Formula & Space group & Case & Method & Result \\
\hline
rhombohedral InPd$_{3}$Mg$_{2}$ & #166 & - & HSE & density of electronic states g(E) within roughly 0.2 eV on either side of the Fermi level 0.303 states/eV per atom; Hill-averaged shear modulus G$_{H}$ 39.95 GPa; polycrystalline Young's modulus (Hill) 105.8 GPa; c$_{11}$ 155.5 GPa; c$_{12}$ 57.25 GPa; c$_{13}$ 71.87 GPa \\
tetragonal In$_{2}$LiAgSe$_{4}$ & #82 & - & GGA-PBEsol & cell volume per atom 26.5 Å^3/atom \\
monoclinic TlKRb$_{2}$Cl$_{4}$ & #10 & - & GGA-PBEsol & E$_{form}$ -1.74 eV/atom \\
B5N2P2As & I-4m2 & at 7.5 GPa & GFN1-xTB (tight binding) & cell volume per atom 9.4 Å^3/atom \\